DFT results

Crystal, System, Method, Remark, Result
bare Ru(0001) slab, "reaction [C6H15O3Si]* + HfCp2Me2 → Me* + [C6H15O3Si]Hf(C5H5)2Me* (HfCp2Me2 = bis(cyclopentadienyl)dimethylhafnium) at a full inhibitor layer of trimethoxy(propyl)silane (bound by Si(nPr)(OMe)3 → SiC6H15O3* + ½ H2; 1.9 per nm²), 1.57 nm² supercell", rev-vdW-DF2//r²SCAN+rVV10, not checked against measurements, "reaction energy to the adsorbed products, relative to the separated reactants -0.13 eV"
bare W(110), "reaction [Cl]* + Hf(NMe2)4 → NMe2* + [Cl]Hf(NMe2)3 (Hf(NMe2)4 = tetrakis(dimethylamido)hafnium) at a full inhibitor layer of dichlorodimethylsilane (bound by SiMe2Cl2 → SiC2H6* + 2 Cl*; 2.0 per nm²), 1.48 nm² cell", r²SCAN+rVV10, "not checked against measurements; from a constrained structure, not a true saddle", apparent activation energy relative to the separated reactants 0.01 eV; reaction barrier from the adsorbed state 0.87 eV
Si0.5Ge0.5(100)-(2×1) slab with one H adsorbed on each atom of the surface dimers, "reaction Si-H* + MoOCl4 → Si-Cl* + MoHOCl3, 1.22 nm² supercell", r²SCAN+rVV10, one random arrangement of the alloy, dTS(Si–Cl) of the bond formed in the reaction 2.22 Å; dTS(Mo–H) of the bond formed in the reaction 1.76 Å; dTS(Si–H) of the bond cleaved in the reaction 1.95 Å; lower bound for the imaginary normal-mode frequency of the first-order saddle point 45 1/cm
"a-TiO2 (4.1 OH nm⁻²) holding the O-Ru(C5H5)* left by the reaction of bis(cyclopentadienyl)ruthenium with O-H*, which releases cyclopentadiene", "reaction Ru(C5H5)* + H2 → RuH* + CpH, in-plane cell area 1.46 nm², pressure of the gas 10 Pa", transition-state theory on HSE06-D3(BJ)//r²SCAN+rVV10, not checked against measurements; a higher saddle may lie on the way; includes a rearrangement of the surface; one patch of a glass that a learned potential made; the adsorbed and transition states count from slightly different forms of the surface; the reference surface relaxed to a lower form; with estimated vibrations, base-10 logarithm of the unimolecular rate constant from the adsorbed state in s⁻¹ at 250 °C -0.9
clean TiN (100) facet, "reaction C2H5* → C2H4 + H* at a full inhibitor layer of iodoethane (bound by EtI → C2H5* + I*; 1.7 per nm²), 1.78 nm² supercell", RPBE//r²SCAN+rVV10, r2SCAN+rVV10 missed its lab check on layers' densities and losses, activation barrier 1.31 eV; reaction energy with products adsorbed 1.02 eV; reaction energy including product desorption 1.01 eV; by-product desorption energy -0.01 eV
amorphous Si3N4 with 4.3 F and 4.3 NH per nm², "reaction F* + Hf(MeCp)2Me(OMe) → OMe* + Hf(MeCp)2MeF (Hf(MeCp)2Me(OMe) = methoxo(methyl)bis(methylcyclopentadienyl)hafnium), 1.16 nm² cell", HSE06-D3(BJ)//r²SCAN+rVV10, r2SCAN+rVV10 missed its lab check on barriers; a higher saddle may lie on the way; its edge-sharing tetrahedra may be unusually reactive; one patch of a glass that a learned potential made; the slab has a lower form, reaction barrier from the adsorbed state 1.14 eV; apparent activation energy relative to the separated reactants -0.04 eV
hydroxylated rutile-type SnO2(110) with 4.7 μ1-OH and 4.7 μ2-OH per nm², "MoCl5 adsorbed, 1.29 nm² supercell", rev-vdW-DF2//r²SCAN+rVV10, not checked against measurements; includes a surface proton's move; sensitive to the slab's thickness, "molecular E_ads, negative for exothermic adsorption -1.68 eV"
bare amorphous Al2O3, "reaction Ru(PhEt)(Et-chd) → Ru(PhEt)* + Et-chd (Ru(PhEt)(Et-chd) = (1-ethyl-1,4-cyclohexadiene)(ethylbenzene)ruthenium), 1.11 nm² cell, gas at 10 Pa", transition-state theory on optB88-vdW//r²SCAN+rVV10, r2SCAN+rVV10 missed its lab check on sticking probabilities; a higher saddle may lie on the way; a lower path may exist; crowded by its periodic images; includes a rearrangement of the surface; one patch of a glass that a learned potential made; the saddle may be that of another motion, "log10(net TOF / s⁻¹) at 150 °C, without competing reactions -6.2; log10(net TOF / s⁻¹) at 250 °C, without competing reactions -1.7; log10(net TOF / s⁻¹) at 350 °C, without competing reactions 1.1; log10(net TOF / s⁻¹) at 450 °C, without competing reactions 1.9"
amorphous SiO2 surface with an OH density of 4.1 nm⁻², "TiBr4 adsorbed on a full inhibitor layer of (dimethylamino)trimethylsilane (bound by SiMe3(NMe2) + H* → SiC3H9* + C2H7N; 2.8 per nm²), less one molecule per cell,, in-plane cell area 1.45 nm², pressure of the gas 10 Pa", transition-state theory on optB88-vdW//r²SCAN+rVV10, not checked against measurements; one patch of a glass that a learned potential made; the slab has a lower form; with estimated vibrations, "log10 θeq of the intact molecule at 400 °C, neglecting reactions -8.6"
"hydroxylated wurtzite ZnO(0001), with 5.6 bridging OH per nm²", "reaction [C4H9S]* + HfCl4 → Cl* + [C4H9S]HfCl3* at a full inhibitor layer of butanethiol (bound by BuSH + OH* → C4H9S* + H2O; 5.5 per nm²), 1.44 nm² cell, gas at 10 Pa", transition-state theory on optB88-vdW//r²SCAN+rVV10, "not checked against measurements; from a constrained structure, not a true saddle; the polar slab has an unscreened field; the top may be a constrained point on the way into the layer; the top of the way in, as none of the reaction's own was located; with estimated vibrations", "Arrhenius activation energy of the reaction from the adsorbed state at 250 °C 2.42 eV; base-10 logarithm of the unimolecular rate constant from the adsorbed state in s⁻¹ at 250 °C -11.6; log10 of the forward rate per site in s⁻¹ at 250 °C, ignoring the reverse reaction -20.7"
"OH-covered m-HfO2(-111) (terminal hydroxyls: 2.3 nm⁻², bridging hydroxyls: 2.3 nm⁻²)", "reaction O-H* + Ru(dmbd)(CO)3 → O-Ru(CO)3(dmbd·H)* (Ru(dmbd)(CO)3 = tricarbonyl(2,3-dimethylbutadiene)ruthenium), in-plane cell area 1.31 nm², pressure of the gas 10 Pa", transition-state theory on HSE06-D3(BJ)//r²SCAN+rVV10, "r2SCAN+rVV10 missed its lab check on sticking probabilities; a lower path may exist; the product can fall back, so it assumes a further step that takes 1 s; with estimated vibrations", "log10(net TOF / s⁻¹) at 150 °C, without competing reactions -12.7; log10(net TOF / s⁻¹) at 250 °C, without competing reactions -13.1; log10(net TOF / s⁻¹) at 350 °C, without competing reactions -13.6; log10(net TOF / s⁻¹) at 450 °C, without competing reactions -13.9"
bare Cu(111) slab, "reaction [C2H4S2]H* + Ru(EtCp)2 → [C2H4S2]Ru(EtCp)* + EtCpH (Ru(EtCp)2 = bis(ethylcyclopentadienyl)ruthenium) at a full inhibitor layer of 1,2-ethanedithiol (bound by ethanedithiol → C2H5S2* + ½ H2; 6.1 per nm²), in-plane cell area 1.48 nm², pressure of the gas 10 Pa", transition-state theory on r²SCAN+rVV10, not checked against measurements; with estimated vibrations, "Arrhenius activation energy of the reaction from the adsorbed state at 250 °C 1.55 eV; log10 of the pre-exponential factor for the reaction from the adsorbed state in s⁻¹ at 250 °C 13.9; base-10 logarithm of the unimolecular rate constant from the adsorbed state in s⁻¹ at 250 °C -1.1; log10(k_rev/s⁻¹) at 250 °C 1.2; Arrhenius activation energy of the gaseous product's desorption step, 250 °C 1.57 eV; log10 of the pre-exponential of the product desorption step in s⁻¹ at 250 °C 17.7"